Crystal; Case; Functional; Remark; Binding energy of occupied level 19, counted from the highest, with levels of like energy grouped [eV]; Binding energy of occupied level 20, counted from the highest, with levels of like energy grouped [eV]
gaseous NiCp(allyl); name: (allyl)(cyclopentadienyl)nickel; G0W0@ωB97X-D3(BJ)//ωB97X-D3(BJ); not checked against measurements; 25.3; 26.8